Computed values

At the PBEsol level, MgCo2O3 (Cmmm, No. 65) shows an electronic DOS in a window of about ±0.2 eV centered on the Fermi energy of 0.930 states/eV per atom, a spin polarization near the Fermi level of -70.14 % and a largest local spin magnetic moment μ_spin of 1.480 Bohr magnetons.
According to MEAM (force field), Pt7Ni5 (Pmm2, No. 25) (remark: without LO-TO splitting) has a highest optical phonon frequency at Γ of 246 cm-1.
At the HSE06 level, Ca2Ti2SnO8 (C2/m, No. 12) (under uniaxial strain of -3% in the [001] direction) (remark: doubtful) shows an effective mass of electrons of 2.08 m_e.
According to rVV10, Sn4H8N2S2 (C2/c) has a harmonic mean of the directional hole effective masses of 2.114 m_e.